Zr2CuSb3 [P-4m2], (001) surface by RPBE → DFT-RPBE adsorption energy E$_{ads}$ of H -0.07 eV, OH adsorption energy (RPBE) 0.20 eV, E$_{ads}$(H) − E$_{ads}$(OH) (RPBE) -0.26 eV
ZrNi$_3$Ge$_2$ [C2/m], (100)-oriented surface by RPBE → DFT-RPBE adsorption energy E$_{ads}$ of H -0.69 eV, DFT-RPBE adsorption energy E$_{ads}$ of Cl -1.74 eV, difference in energy of adsorption (H minus Cl) at the GGA-RPBE level 1.05 eV
Cu$_2$ZrSn [Fm-3m], (111)-oriented surface, slab: large by RPBE → DFT-RPBE adsorption energy E$_{ads}$ of H -0.40 eV, DFT-RPBE adsorption energy E$_{ads}$ of O -0.76 eV, difference in energy of adsorption (H minus O) at the GGA-RPBE level 0.36 eV
Ru$_5$CuAl$_6$ [Immm] by RPBE → DFT-RPBE adsorption energy E$_{ads}$ of H -0.56 eV
TaPd [P4/nmm], (001)-oriented surface by RPBE → DFT-RPBE adsorption energy E$_{ads}$ of H -0.11 eV
Ti$_4$In$_2$ON [P-3m1], (10-10)-oriented surface by RPBE → DFT-RPBE adsorption energy E$_{ads}$ of H -0.28 eV, OH adsorption energy (RPBE) -1.14 eV, E$_{ads}$(H) − E$_{ads}$(OH) (RPBE) 0.86 eV
CaHg3Te4 [P-43m], (100) surface by RPBE (remark: relaxed again to a volume 10% larger than its try's) → DFT-RPBE adsorption energy E$_{ads}$ of H 1.12 eV
Mn$_2$Fe$_3$Ga$_3$ [Pmmm], (112)-oriented surface, slab: large by RPBE → DFT-RPBE adsorption energy E$_{ads}$ of H -0.749 eV
Gd$_2$Ni$_2$In [Cmmm], (010)-oriented surface by RPBE → DFT-RPBE adsorption energy E$_{ads}$ of H -0.663 eV, CO adsorption energy (RPBE) -1.64 eV, E$_{ads}$(H) − E$_{ads}$(CO) (RPBE) 0.98 eV
BaIrO$_2$ [Cmcm], (110)-oriented surface by RPBE → DFT-RPBE adsorption energy E$_{ads}$ of H 0.21 eV, DFT-RPBE adsorption energy E$_{ads}$ of O 1.48 eV, difference in energy of adsorption (H minus O) at the GGA-RPBE level -1.27 eV
Pt$_3$Ag$_2$ [R-3m], (0001)-oriented surface by RPBE → DFT-RPBE adsorption energy E$_{ads}$ of H -0.38 eV
D019 Mg$_{0.25}$Cd$_{0.75}$ [P6$_3$/mmc], (0001)-oriented surface by RPBE (remark: relaxed again to a volume 10% larger than its try's) → DFT-RPBE adsorption energy E$_{ads}$ of H 0.48 eV, DFT-RPBE adsorption energy E$_{ads}$ of O 0.07 eV, difference in energy of adsorption (H minus O) at the GGA-RPBE level 0.41 eV
Ti4SnSb [P-6m2], (11-20) surface by RPBE → DFT-RPBE adsorption energy E$_{ads}$ of H -1.03 eV, OH adsorption energy (RPBE) -1.94 eV, E$_{ads}$(H) − E$_{ads}$(OH) (RPBE) 0.90 eV
zinc blende gallium bismide, (110)-oriented surface by RPBE (remark: relaxed again to a volume 9% larger than its try's) → DFT-RPBE adsorption energy E$_{ads}$ of H 0.69 eV
VFe$_4$Co [P4/mmm], (110)-oriented surface by RPBE → DFT-RPBE adsorption energy E$_{ads}$ of H -0.59 eV, DFT-RPBE adsorption energy E$_{ads}$ of S -2.67 eV, difference in energy of adsorption (H minus S) at the GGA-RPBE level 2.08 eV
SrCu$_2$GeS$_4$ [P3$_2$21] by RPBE (remark: −0.84 eV and +0.06 eV on other faces) → DFT-RPBE adsorption energy E$_{ads}$ of H -0.65 eV
NiPt$_3$Si$_4$ [P2$_1$/m], (012)-oriented surface by RPBE → DFT-RPBE adsorption energy E$_{ads}$ of H -0.638 eV, CO adsorption energy (RPBE) -0.53 eV, E$_{ads}$(H) − E$_{ads}$(CO) (RPBE) -0.11 eV
SrPd$_5$Sn$_3$ [Pnma], (100)-oriented surface by RPBE → DFT-RPBE adsorption energy E$_{ads}$ of H -0.05 eV
4H-zinc(II) sulfide [P6$_3$mc], (11-20)-oriented surface by RPBE → DFT-RPBE adsorption energy E$_{ads}$ of H 1.67 eV
Gd$_2$Ni$_2$Al [Immm], (112)-oriented surface, slab: large by RPBE → DFT-RPBE adsorption energy E$_{ads}$ of H -0.57 eV, CO adsorption energy (RPBE) -1.516 eV, E$_{ads}$(H) − E$_{ads}$(CO) (RPBE) 0.95 eV
BaAuAl$_2$Ge [I4mm] by RPBE → DFT-RPBE adsorption energy E$_{ads}$ of H -0.39 eV
Mg$_4$Pt$_2$AlSi [P-6m2], (0001)-oriented surface by RPBE → DFT-RPBE adsorption energy E$_{ads}$ of H -0.19 eV
orthorhombic lutetium tungstate, (100)-oriented surface by RPBE → DFT-RPBE adsorption energy E$_{ads}$ of H 1.41 eV
PrPt4B [P6/mmm], (0001) surface by RPBE → DFT-RPBE adsorption energy E$_{ads}$ of H -0.66 eV, DFT-RPBE adsorption energy E$_{ads}$ of S -2.046 eV, difference in energy of adsorption (H minus S) at the GGA-RPBE level 1.39 eV